Calculated properties

formula; system; theory; remark; result
gaseous TaCl2(NH2); name: amidodichlorotantalum; binary-encounter-Bethe (BEB) theory on Hartree-Fock orbitals with an ωB97M-V threshold; "not checked against measurements; Hartree-Fock's electronic state may differ from DFT's; a ground state's spin is unsure; spin-contaminated"; "total electron ionization cross section at 50 eV 13.1 Å²; total electron ionization cross section at 70 eV 13.6 Å²; total electron ionization cross section at 100 eV 13.1 Å²; total electron ionization cross section at 200 eV 10.2 Å²; total electron ionization cross section at 500 eV 5.94 Å²; total electron ionization cross section at 1000 eV 3.58 Å²"
Ru(EtCp)(dmpd) adsorbed on Ru(0001) precovered with 5.0 H per nm²; 1.59 nm² cell, dmpd: 2,4-dimethylpentadienyl; rev-vdW-DF2; the search may have missed a lower arrangement of the layer; "q_ads (Bader) 0.03 e; adsorption-induced work function change -1.30 eV; highest harmonic vibrational frequency of the adsorbate 3120 cm^-1"
an O vacancy with added N near the interface of SiO2 on Si3N4; 0.2 Å into the amorphous Si3N4 from interface 1; HISS; "one site in one model; one charge is only metastable; the glass itself may hold the carrier; the same calculation in HSE06 missed its lab check"; (+1/0) charge transition level above the VBM of amorphous Si3N4 -0.04 eV
MeOH adsorbed on bare monoclinic HfO2(001); associative (non-dissociative) adsorption at 0.95 nm⁻²; r²SCAN+rVV10; "the surface is metastable, as it has a lower form; at best metastable, as a reacted form is lower in r2SCAN+rVV10"; "surface deformation energy 0.31 eV; distortion energy of the adsorbate, E_dist,ads 0.12 eV; interaction energy of the strained adsorbate and surface in the distortion/interaction analysis -2.24 eV; nonlocal dispersion component of E_ads -0.24 eV; ΔE_ZPE on adsorption 0.06 eV; highest harmonic wavenumber of the adsorbate 3183 cm^-1"
reduced-density amorphous InGaZnO4 (ρ = 5.24 g cm⁻³); "In atom (with a share of the trapped electrons; neighbours O at 2.10, 2.25, 2.26 and 2.30 Å; nearest metal In at 2.74 Å; 1.98 Å from the defect) at an O vacancy holding one H (charge -1; as H on metal; the missing O was bonded to 2 In and 1 Ga; nearest metals In at 1.6 Å, In at 2.0 Å, In at 2.9 Å, In at 3.5 Å and Ga at 3.5 Å)"; r2SCAN; "such values missed their lab check, which had only other elements; a learned potential made the glass; metals trap two of the electrons, and in HSE06 such forms are almost never as stable as charge +1"; "C_Q(¹¹⁵In) -376 MHz; ηQ 0.34"
gaseous PH(NH2)⁻; singlet, anion of: amidohydridophosphorus; ωB97X-D3(BJ); -; "E_ZPE 0.904 eV; min. harmonic vib. freq. 448 cm^-1; highest harmonic frequency 3592 cm^-1"
Si3N4/Al0.25Ga0.75N (polar faces); "Si atom (bonded to 4 N at 1.71 to 1.77 Å; 5.1 Å into the amorphous Si3N4 from the interface at the N face (000-1) of Al0.25Ga0.75N) in a stack"; PBEsol ΔSCF on HSE06 geometries; "atoms' shifts narrowly missed their lab check; one small model of the interface; the frozen core made Si's shifts 12% too large in test molecules"; "EB − ⟨EB⟩ for Si 2p (average taken inside the amorphous Si3N4) 0.04 eV; initial-state contribution to the Si 2p core-level shift relative to the mean line inside the amorphous Si3N4 0.05 eV; final-state contribution to the Si 2p core-level shift relative to the mean line inside the amorphous Si3N4 -0.01 eV"
interfacial Mo in the Rh(111)/Si3N4(0001) coincidence interface (beta polymorph of Si3N4); 1 solute per 1.56 nm², 25:3 surface unit cell match, twist angle 30°, Si3N4 strain 2% and 2%; r2SCAN; "this method missed its lab check; an idealized interface, with no sites tried inside the Si3N4; the host has moments that may be an artifact; includes a transfer of charge that parted faces wouldn't have"; "Rice-Wang change in cleavage work per impurity atom (negative when embrittling), impurity left on the Si3N4 side of the cleaved interface 2.21 eV; change in ideal work of separation per unit area on solute segregation, solute remaining on the Si3N4 surface 0.23 J/m²"
amorphous SiO2 with 4.1 × 10¹⁴ OH groups/cm²; reaction O-H* + InMe3 → O-InMe2* + CH4 (first ligand exchange), cell area 1.45 nm²; HSE06-D3(BJ)//r²SCAN+rVV10 with a CCSD(T) cluster correction; "r2SCAN+rVV10 missed its lab check on barriers; one patch of a glass that a learned potential made"; "barrier height ΔE‡ referenced to the adsorbed reactant state 0.34 eV; ΔETS (vs. separated reactants) -0.49 eV; reverse barrier height measured from the adsorbed product state 1.55 eV"
wurtzite gallium nitride; Li at the Ga position paired with a Li interstitial, charge -1, Cs symmetry, local vibrational mode: the 2nd highest of 9 found about its light atoms, mainly a stretch of N-Li; r2SCAN; "further local modes may be missing; may lie within the host's longitudinal optical band"; "vibrational frequency in the harmonic approximation 772 cm^-1; harmonic wavenumber (⁶Li in place of ⁷Li at both of the defect's Li) 782 cm-1; harmonic vibrational frequency with one ¹⁴N atom 1.90 Å from the defect's Li replaced by ¹⁵N 760 cm^-1"
interstitial C at the coincidence interface of C54 TiSi2(001) with Ta-terminated WC-type TaN(0001); one solute atom per 1.38 nm², matched at 7:19 surface cells, rotated by 4.2°, TaN strained by -1.2% and -1.8%, with a the shortest axis and c the longest; RPBE; "the same calculation in r2SCAN missed its lab check; an idealized interface, with no sites tried inside the TaN; the conductor would break within itself first"; Rice-Wang change in cleavage work per impurity atom (negative when embrittling), impurity left on the TaN side of the cleaved interface -0.21 eV
aqueous cleavage of the Si-O bond of Si(OSiH3)F2-OSiH3 (a cluster model of SiO2) by water (helped by acetic acid); plus 3 explicit H2O, etchant conc. 1 M, proceeding associatively; ωB97M-V/C-PCM//B3LYP-D4; this method missed its lab check; "free energy of adduct intermediate IM3 with respect to the isolated reactants at 25 °C 49.7 kJ/mol; Gibbs free energy change at 25 °C on going from the separated reactants to transition state 4 (breaking of the Si-O bond) 51.2 kJ/mol; relative free energy of the product complex (PC) at 25 °C, with the sum of the isolated reactants set to zero 41.2 kJ/mol"
an isolated pair of neutral Cs atoms; lowest electronic state found, the interaction energy over the bare nuclei's repulsion; scalar-relativistic r²SCAN; not checked against measurements; "interatomic screening function at 1.4 Å separation 0.00314; interatomic screening function at 1.5 Å separation 0.00249; interatomic screening function at 1.6 Å separation 0.00199; interatomic screening function at 1.8 Å separation 0.00123; interatomic screening function at 2 Å separation 0.000753; interatomic screening function at 2.2 Å separation 0.000461"
isolated neutral Mg–Os diatomic system; ΔE = E_pair − ΣE_atom, lowest electronic state identified; scalar-relativistic CCSD(T); "not checked against measurements; lacks spin-orbit coupling, which matters here"; "E_int at R = 1 Å 108.9 eV; E_int at R = 1.1 Å 69.74 eV; E_int at R = 1.2 Å 45.12 eV; E_int at R = 1.3 Å 29.81 eV; E_int at R = 1.4 Å 20.31 eV; E_int at R = 1.5 Å 13.61 eV"
2% biaxially tensile-strained free-standing ML 2H-MoS2 containing one Mo_S defect; -; HSE06; such values missed their lab check; "transition level ε(+/0) measured from the VBM 0.30 eV; donor ionization energy (+/0) 1.45 eV; ε(+1/0) − E_vac -5.98 eV; acceptor ionization energy (0/-) 1.32 eV; transition level ε(0/-) measured down from the CBM 0.43 eV; ε(0/-1) − E_vac -4.96 eV"
reaction SiH4* + Cl* → SiH3* + HCl* on Co/Si-terminated CoSi(100) precovered with 8.5 Cl per nm²; supercell area of 1.17 nm²; harmonic transition-state theory on rev-vdW-DF2; "this method missed its lab check on clean surfaces' barriers; the surface itself rearranges; the barrier may be too high, as the path starts above the reactants' lowest state; the layer rearranges into a higher form than its reference, and a lower one may exist"; lg(k_rev/s⁻¹) at 300 °C, site-normalised, unit coverages -7.1